Task: estimate the transition-state theory on rev-vdW-DF2//r2SCAN+rVV10 result for the reaction AlEt3 → C6H14Al* + H* (by C-H scission; AlEt3 = triethylaluminium) at a full inhibitor layer of aniline (bound by aniline → C6H6N* + ½ H2; 2.6 per nm²) on bare molybdenum(110) (1.54 nm² slab cell, gas phase at 10 Pa) (remark: not checked against measurements; assumes that the H is carried off; other bonds change too; with estimated vibrations).
Answer: log10 of the net rate per site in s⁻¹ at 150 °C, ignoring competing reactions -15.1, log10 of the net rate per site in s⁻¹ at 250 °C, ignoring competing reactions -12.8 and log10 of the net rate per site in s⁻¹ at 350 °C, ignoring competing reactions -11.1

Q: What does rev-vdW-DF2//r2SCAN+rVV10 give for the reaction N-H* + Ta(NtBu)(NMe2)3 → N-Ta(NHtBu)(NMe2)3* (Ta(NtBu)(NMe2)3 = (tert-butylimido)tris(dimethylamido)tantalum) on amorphous Si3N4 with 4.3 NH2 and 4.3 NH per nm² (1.16 nm² cell) (remark: not checked against measurements; its edge-sharing tetrahedra may be unusually reactive; one patch of a glass that a learned potential made; the slab has a lower form)?
A: The energy of the adsorbed products relative to the separated reactants is -1.17 eV.

Q: What does PBEsol on r2SCAN+rVV10 geometries give for a freestanding (1̄11)-oriented monoclinic ZrO₂ (P21/c) thin film with a thickness of 5 cation layers (peroxo groups on both surfaces from 1 additional O per 44 Å² on each) (remark: not checked against measurements)?
A: The specific surface energy (mean of both faces, relative to the crystal and free O2 at 0 K) is 1.10 J/m2, the energy with respect to the bulk monoclinic (P21/c) phase and isolated O₂ at 0 K is 305.6 meV per cation, the adsorption energy per O atom as peroxide, relative to the bare film and O₂ (negative if favorable) is 0.059 eV and the absolute difference in E_vac between the top and bottom surfaces is 0.00 eV.

Q: What does r2SCAN+rVV10 give for a single Sb adatom on free-standing monolayer h-BN with an H-terminated six-atom ring vacancy (6 rim atoms, one H each) (remark: not checked against measurements; assumes that the spin changes freely)?
A: The barrier to cross the sheet from its landing position is 1.89 eV.

Q: What does r²SCAN give for Ti-substituted Pca2₁ ZrO₂, 6.25% of cation sites ((001) film, -3% biaxial strain, Zr₃₀Ti₂O₆₄ SQS cell, single domain, axis 1 = long axis, axis 3 ∥ P (fluorite reference)) (remark: not checked against measurements)?
A: The elastic tensor component C11 is 453 GPa, the elastic tensor component C22 is 384 GPa, the elastic tensor component C33 is 412 GPa, the elastic tensor component C23 is 156 GPa, the elastic tensor component C13 is 136 GPa and the elastic tensor component C12 is 204 GPa.

Task: estimate the RPBE result for the Si vacancy on Si-terminated C40 NbSi2(10-11) (ideal cut) (remark: not checked against measurements; its lowest form is 2 × Si vacancy plus Si adatom; may depend on the cell's size; may not be converged with the cell's size; uses lower magnetic states in which it wasn't relaxed; another, rearranged cut of this plane is lower; this ideal face wouldn't be stable in equilibrium).
Answer: ΔEf^eff vs. stoichiometric bulk at 300 °C -0.47 eV

Task: estimate the r2SCAN+rVV10 result for La-doped polar orthorhombic ZrO₂ (Pca2₁) with La on 6.25% of cation sites and charge-compensating vacancies on 1.56% of O sites ((111) film, equibiaxial strain +2%, one SQS realization, cell contents Zr₃₀La₂O₆₃).
Answer: volume per cation 35.32 Å³, mean polar displacement of the anions from their fluorite sites 0.249 Å and (σxx + σyy)/2 with z along the plane normal, tensile positive 5.6 GPa

Q: What does rev-vdW-DF2 give for atomic Cl adsorbate/NiSi(111) (mixed Ni/Si termination)?
A: The smallest bond length between Cl of the adsorbate and Si of the surface is 2.10 Å.